Calculated properties

Q: What does r2SCAN+U give for Na2Fe(SO4)F3 (P21/m)?
A: The elastic modulus c11 is 73.0 GPa, the elastic modulus c12 is 26.3 GPa, the elastic modulus c13 is 5.8 GPa, the elastic modulus c22 is 118 GPa, the elastic modulus c23 is 19.6 GPa and the elastic modulus c33 is 59.0 GPa.